First-principles data

TcPd2PtO6 (space group Cmmm, #65) by PBEsol+SOC => density of states N(E) averaged over approximately E_F ± 0.2 eV 0.634 states/eV per atom
Hf2Ir (space group I4/mcm, #140) by PBEsol => density of states N(E) averaged over approximately E_F ± 0.2 eV 0.967 states/eV per atom
SrGaSi (space group Pmmm, #47) by optPBE-vdW => density of states N(E) averaged over approximately E_F ± 0.2 eV 0.396 states/eV per atom
MoPd (space group Pmma, #51) by rev-vdW-DF2 => density of states N(E) averaged over approximately E_F ± 0.2 eV 0.828 states/eV per atom, average Fermi velocity 3.756 10⁵ m/s
CaPdAlSi2 (space group I-4m2), +2.4% biaxial strain in the (100) plane by r2SCAN+SOC => density of states N(E) averaged over approximately E_F ± 0.2 eV 0.206 states/eV per atom, strain-induced change in total energy 12.57 meV per atom, mean in-plane stress σ_∥ (positive = tensile) 4.620 GPa
Fe5Al3 (space group Im-3m) by PBEsol+SOC => density of states N(E) averaged over approximately E_F ± 0.2 eV 1.329 states/eV per atom, max. atomic spin moment m_s 2.402 μB, maximum absolute site-resolved orbital moment m_orb 0.057 μB
YWO4 (space group Cmmm, #65), -2% (001) biaxial strain by PBEsol => density of states N(E) averaged over approximately E_F ± 0.2 eV 0.391 states/eV per atom, strain-induced change in total energy 8.781 meV per atom, mean in-plane stress σ_∥ (positive = tensile) -5.793 GPa
Y2Zr3Zn2 (space group R3m, #160) by r2SCAN (remark: doubtful: the average over energy may be far from the value at the Fermi level itself, and can even change the other way) => density of states N(E) averaged over approximately E_F ± 0.2 eV 0.492 states/eV per atom